N_2O≡Si dangling bond near the Si(001)/Si$_2$N$_2$O interface, 3.4 Å into the amorphous Si2N2O from interface 2, total charge 0, reaction: Si-H + HF → Si-F + H2 / HISS (remark: one path at one site in one model; the reactants have a lower arrangement; not checked against measurements) / initial-state energy E$_{IS}$ referenced to the isolated neutral passivated dangling bond and HF(g) 0.26 eV